Computed values

compound & case & functional & remark & result \\
\hline
Si3N4 on the polar faces of Al0.25Ga0.75N & N atom (bonded to 2 Si at 1.66 to 1.71 Å with an angle of 151°; 2.8 Å from the defect's centre; 1.4 Å into the amorphous Si3N4 from the interface at the N face (000-1) of Al0.25Ga0.75N) at an N dangling bond (backed by two Ga and one Al) (charge -1; 0.7 Å into the Al0.25Ga0.75N from the interface at the N face (000-1) of Al0.25Ga0.75N) in a stack & HSE06 ΔSCF & atoms' shifts narrowly missed their lab check; one small model of the interface; the defect has rebonded away from its first site & change in the same atom's N 1s binding energy on introducing the defect -0.73 eV \\
monoclinic ZrO2(010) between TiN(001) electrodes with 5.5 more O per nm² & N atom (bonded to 5 Ti at 1.97 to 2.37 Å; 3.1 Å from the defect's centre; in the electrode's outer plane) at O on N's site (in the electrode's outer plane) in a stack & PBEsol ΔSCF on r2SCAN geometries & atoms' shifts narrowly missed their lab check; one small model of the interface & change in the same atom's N 1s binding energy on introducing the defect 0.09 eV; initial-state component of the N 1s CLS vs. the same atom in the defect-free cell 0.07 eV; N 1s chemical shift due to final-state effects, relative to the same atom in the defect-free system 0.02 eV \\
bare Si(100), with buckled dimers (p(2×2)) & N atom (bonded to 2 C and Hf; one of 2 alike) of intact adsorbed Hf(NEtMe)4, coverage 0.42 per nm² & HSE06 ΔSCF on r2SCAN+rVV10 geometries & not checked against measurements & E$_{B}$(N 1s) − E$_{B}$(N 1s of N bonded to 2 C and one Hf in gaseous TEMAH) 0.18 eV \\
hydroxylated ($\bar{1}$11) face of monoclinic-phase ZrO$_{2}$ bearing 4.5 bridging OH groups per square nanometer & N atom (bonded to 2 H and N; donating an H bond to O) of intact adsorbed N2H4, θ = 0.75 nm⁻² & HSE06 ΔSCF on r2SCAN+rVV10 geometries & not checked against measurements & ΔE$_{B}$(N 1s) relative to N coordinated by 2 H and one N in N$_{2}$H$_{4}$ gas -0.96 eV \\
bare W(110) & N atom (in C8H24N4Ta; bonded to 2 C and Ta, and to W of the surface; one of 3 alike) of reacted Ta(NMe2)5 (split into C8H24N4Ta (on W) and C2H6N (on W)), coverage 0.88 per nm² & RPBE ΔSCF on r2SCAN+rVV10 geometries & not checked against measurements; other products may be lower & core-level N 1s binding-energy shift (relative to N bonded to 2 C and Ta in gaseous Ta(NMe2)5, a mean over 5 such atoms, after adding the adsorbate-free surface's work function) 0.46 eV \\
pristine TiN (100) facet & N atom (in C9H24N3Zr; bonded to 2 C and Zr, and to Ti of the surface; one of 2 alike) of the adsorbed product of the step Zr(NEtMe)4 → Zr(NEtMe)3* + NEtMe*, θ = 0.86 nm⁻² & PBEsol ΔSCF on r2SCAN+rVV10 geometries & not checked against measurements; the product may have lower forms; the hole is probably overscreened in this small cell & core-level N 1s binding-energy shift (relative to N bonded to 2 C and Zr in gaseous Zr(NEtMe)4, after adding the adsorbate-free surface's work function) -0.80 eV \\
α-quartz GeO$_{2}$ & substitutional N impurity at the O site next to a H interstitial (N$_{O}$–H$_{i}$), charge 0, atom: N with 1 H at 1.02 Å and 2 Ge at 1.81 Å, part of the defect & HSE06 ΔSCF on r2SCAN geometries & such values missed their lab check & N 1s core-level binding energy shift relative to substitutional N on the O site in charge state -1 2.73 eV \\
monoclinic HfO$_{2}$ & substitutional Ti impurity at the Hf site next to a N interstitial (Ti$_{Hf}$–N$_{i}$), charge -1, on the O site with 3 Hf at 2.04 to 2.14 Å, atom: N with 1 O at 1.46 Å, 1 Ti at 1.98 Å and 2 Hf at 2.17 to 2.22 Å, part of the defect & HSE06 ΔSCF on r2SCAN geometries & such values missed their lab check & N 1s core-level binding energy shift relative to substitutional N on the O site in charge state -1 2.33 eV \\